{"compound": "SrSnSe2", "space_group": "P4/mmm, tetragonal", "method": "r2SCAN+rVV10", "B0 [GPa]": 51}
{"compound": "Fe4CoNiPd2Al8", "space_group": "P4/mmm, tetragonal", "method": "r2SCAN+rVV10", "B0 [GPa]": 156}
{"compound": "Sc4Co2Pd5Sn4", "space_group": "P-42m", "method": "r²SCAN", "B0 [GPa]": 124}
{"compound": "Th2PaAuAs2", "space_group": "P-3m1, trigonal", "system": "without spin polarization", "method": "r2SCAN+rVV10", "B0 [GPa]": 107}